Calculations on In2AlGaAs2Sb2 [Pm, #6] with DFT-HSE06 yield an aggregate shear-wave velocity VS of 2.468 km/s and an elastic-constant Debye temperature TD of 267.0 K.
Calculations on the tantalum niobium cobalt silicide Ta3NbCo4Si4 [P-43m, #215] with SevenNet-0 (machine-learned potential) yield an aggregate shear-wave velocity VS of 2.218 km/s and an elastic-constant Debye temperature TD of 303.8 K.
Calculations on Zr2VMn intermetallic [R-3m, #166] with DFT-PBEsol yield an aggregate shear-wave velocity VS of 2.405 km/s and an elastic-constant Debye temperature TD of 315.5 K.
With DFT-PBEsol, we obtain for Sr2Sc2O2S3 [C2/m, #12] an aggregate shear-wave velocity VS of 2.999 km/s and an elastic-constant Debye temperature TD of 370.6 K.